First-principles data

Calculations on a step-edge kink (close-packed B step with triangular microfacets) on the (111) facet of Cu (Fm-3m, No. 225) (from the unreconstructed (17 19 9) vicinal surface, kink spacing 11.4 Å, terrace width 7.3 Å) with PBEsol (remark: the same calculation in r2SCAN+rVV10 missed its lab check; not converged with the slab's thickness or the k-mesh) yield a formation energy per kink of 146 meV, a mean thermal kink spacing x0 (independent-kink estimate, 25 °C) of 38 nm, a mean thermal kink spacing x0 (independent-kink estimate, 200 °C) of 4.8 nm and a mean thermal kink spacing x0 (independent-kink estimate, 400 °C) of 1.8 nm.
Calculations on a kink in the A-type step on the (111) surface of Rh (Fm-3m, No. 225) (from the unreconstructed (9 7 13) vicinal surface, kink spacing 6.7 Å, terrace width 8.9 Å) with PBEsol (remark: the same calculation in r2SCAN+rVV10 missed its lab check) yield a formation energy per kink of 232 meV, a mean thermal kink spacing x0 (independent-kink estimate, 25 °C) of 1100 nm, a mean thermal kink spacing x0 (independent-kink estimate, 200 °C) of 39 nm and a mean thermal kink spacing x0 (independent-kink estimate, 400 °C) of 7.5 nm.
With r²SCAN+rVV10 on rescaled PBEsol geometries, we obtain for a kink in a step parallel to the [1-11] direction on the (110) facet of Mo (Im-3m, No. 229) (from high-index vicinal planes (13 11 -4) and (11 7 -2), not reconstructed, terraces 9.2 and 8.6 Å across, interkink distances 9.0 and 7.2 Å, average over the step's two kink geometries) (remark: this method missed its lab check) a formation energy per kink of 317 meV, a mean thermal kink spacing x0 (independent-kink estimate, 25 °C) of 31000 nm, a mean thermal kink spacing x0 (independent-kink estimate, 200 °C) of 320 nm and a mean thermal kink spacing x0 (independent-kink estimate, 400 °C) of 32 nm.